DFT results

Compound & Symmetry & Theory & Remark & Calculated band-gap energy [eV] \\
\hline
SrAg$_{2}$Au$_{4}$ & I4/mmm, tetragonal & HSE06 & - & 0.00 \\
NaAgCrBr$_{6}$ & P312, trigonal & r2SCAN+U+rVV10 & - & 0.00 \\
CaNi$_{2}$RuO$_{6}$ & R3, rhombohedral & HSE06 & - & 1.82 \\
TaRhGe & P-6m2 & r²SCAN & - & 0.00 \\
Rb$_{3}$Ca$_{2}$H$_{4}$F$_{3}$ & Immm, orthorhombic & r²SCAN & - & 4.27 \\
Ti$_{4}$W$_{2}$C$_{3}$P$_{3}$ & C2/c, monoclinic & r²SCAN & - & 0.00 \\
LuMg$_{2}$Cr$_{3}$S$_{8}$ & R-3m, rhombohedral & HSE06 & - & 2.56 \\
InNbB$_{2}$O$_{6}$ & Pmn2$_{1}$, orthorhombic & GW (G0W0 from r2SCAN) & - & 4.46 \\
Dy$_{2}$O$_{2}$S & P-3m1, trigonal & HSE06 & 4f levels left out & 4.09 \\
Ba3LuCrS6 & R-3c & HSE06 & - & 2.93 \\
Ca$_{2}$Ge & Pnma, orthorhombic & HSE06 & - & 0.74 \\
LiBaLaCl$_{6}$ & P-31c, trigonal & HSE06 & - & 6.57 \\
ZrTe2 & P63mc & HSE06 & - & 0.00 \\
C$_{8}$H$_{8}$CuN$_{2}$O$_{6}$ & P2$_{1}$/c, monoclinic & HSE06 & - & 4.45 \\
Sc2TiZn6 & P6/mmm & r²SCAN & - & 0.00 \\
La8RhPt5 & I-4 & r²SCAN & - & 0.00 \\